1. NiCoIr2, (100)-oriented slab, film thickness ~7 Å: DFT-PBEsol near-Fermi-level density of states (DOS, window half-width ≈ 0.2 eV) 1.582 states/eV per atom, near-EF spin polarization -29.29 %, maximum atom-resolved spin moment 1.667 μB
2. trigonal VZr2Hf2S10 in P3m1, As_{S} center (site 2 of 10), 1 out of 30: HISS (remark: doubtful: the moment doesn't fit the electron count, so bands are partly filled on this k-mesh) theoretical widest DOS gap near the Fermi level EF 0.650 eV, theoretical occupied-unoccupied gap 0.000 eV, net spin magnetisation per cell 3 μB, maximum atom-resolved spin moment 1.900 μB
3. hexagonal Co6LiGe6(10-11) in P6/mmm, 7.5 Å thick: SOGGA work function φ 4.9 eV
4. cubic Ni4PdTi in F-43m, V_{Ni}^× center, 24-atom supercell, referenced to the pure elements: DFT-r2SCAN energy of formation 1.2 eV
5. Sr3Ag2 in R-3, neutral Ag vacancy, 30-atom cell: DFT-PBEsol near-Fermi-level density of states (DOS, window half-width ≈ 0.4 eV) 0.763 states/eV per atom
6. half-Heusler PdMgSb(110) in F-43m, 11.1 Å thick: SevenNet-l3i5 (machine-learned potential) specific surface energy 0.7 J m⁻²
7. tetragonal InPd5Se in P4/mmm: rev-vdW-DF2 near-Fermi-level density of states (DOS, window half-width ≈ 0.4 eV) 0.430 states/eV per atom
8. orthorhombic ordered Hf0.5Ti1.5Ge in Fmm2: DFT-HSE06 theoretical energy gap 0.0 eV
9. Zr2HfSe3Te3, Sb_{Te} center (site 3 of 3) in a sheet, 1 out of 9: vdW-DF3-opt2 (remark: doubtful: it includes the strain energy of another functional's geometry) substitutional energy 1.3 eV
10. rhombohedral BiSn4Te5 in R-3m, Bi_{Te}^× center (site 1 of 3), supercell size: 30 atoms: DFT-PBEsol (remark: doubtful: it relaxed to a cell whose proportions differ from the given one's by over 8%) near-Fermi-level density of states (DOS, window half-width ≈ 0.4 eV) 0.378 states/eV per atom
11. tetragonal Ni2HfCa in P4/mmm: optPBE-vdW K0 80 GPa
12. monoclinic ordered In0.6Ga0.4Sb in Cm, O_{i}^× center, 30-atom supercell, referenced to the pure elements: DFT-HSE06 (remark: doubtful: it includes the strain energy of another functional's geometry) energy of formation -1.3 eV